rev-vdW-DF2 run on TS for inward diffusion of H at Mo(110), the most weakly bound atom of an adsorbed layer of 10.7 H atoms/nm² (6 per cell), with the others left on the surface, between its most stable site up to 2.15 Å deep and that 2.15 to 4.3 Å deep finished: height of H above the clean surface's top atoms = -2.11 Å, distance from H to the nearest Mo = 1.77 Å, distance from H to the nearest other H of the layer = 3.63 Å, Bader charge of H = -0.46 e
rev-vdW-DF2 run on H_i below the Mo/Si-terminated tetragonal MoSi2(110) surface (subsurface interstitial), 1.9 H atoms/nm², most stable site 2.15 to 4.3 Å deep finished: height of H above the clean surface's top atoms = -3.37 Å, distance from H to the nearest Si = 1.79 Å, distance from H to the nearest Mo = 1.84 Å, Bader charge of H = -0.54 e
rev-vdW-DF2 run on hydrogen substituted for one ruthenium atom 2.2 Å beneath the CsCl-type RuSi(110) surface terminated by both ruthenium and silicon, H sits at the side of the vacancy, whose formation is included finished: height of H above the clean surface's top atoms = -2.05 Å, displacement of H from the lattice site = 1.23 Å, distance from H to the nearest Ru = 1.64 Å, Bader charge of H = -0.24 e, largest displacement of a host atom = 0.15 Å
rev-vdW-DF2 run on single H-for-Ta substitution 1.2 Å under the terminating Si plane of TaSi2(10-12), H sits at the side of the vacancy, whose formation is included (remark: metastable, as the impurity lies lower away from the site) finished: height of H above the clean surface's top atoms = -0.07 Å, displacement of H from the lattice site = 1.90 Å, distance from H to the nearest Si = 1.68 Å, distance from H to the nearest Ta = 1.95 Å, Bader charge of H = -0.53 e, largest displacement of a host atom = 0.55 Å
rev-vdW-DF2 run on substitutional H on one Sc site 4.8 Å below the Sc-terminated ScSi(010) surface, axes c < a < b, H sits at the side of the vacancy, whose formation is included finished: height of H above the clean surface's top atoms = -3.84 Å, displacement of H from the lattice site = 2.35 Å, distance from H to the nearest Sc = 2.05 Å, distance from H to the nearest Si = 2.46 Å, Bader charge of H = -0.55 e, largest displacement of a host atom = 0.10 Å
rev-vdW-DF2 run on the transition state for diffusion of H into the Cu(100) surface, the most weakly bound atom of an adsorbed layer of 10.2 H atoms/nm² (6 per cell), with the others left on the surface, between its most stable site on the surface and that up to 2.15 Å deep (remark: the saddle leads to a state with another adatom moved) finished: height of H above the clean surface's top atoms = -0.25 Å, distance from H to the nearest Cu = 1.72 Å, distance from H to the nearest other H of the layer = 2.87 Å, Bader charge of H = -0.27 e